According to r²SCAN+U, K13Fe4O17 (No. 82) has a formation energy from the elements of -1.5 eV atom⁻¹.
At the r2SCAN level, Co3Ga2Ge (Cmmm) shows a V/N of 14 Å³ per atom.
At the r2SCAN level, Ce3Co2Ge7 (No. 65) shows a V/N of 19 Å³ per atom.
At the HSEsol level, BaMgTe2 (No. 122) shows a theoretical lowest direct bandgap of 2.33 eV and a density of 4.81 g cm⁻³.